Calculated properties

According to HSE06+D3(BJ), monoclinic CBr4 has a lowest ω_opt(Γ) (< 0 if imaginary) of 12.76 cm^-1.

According to r2SCAN+D3(BJ)-ATM, ScPtCuAl (space group F-43m, No. 216) has an enthalpy of formation of -0.87 eV/atom.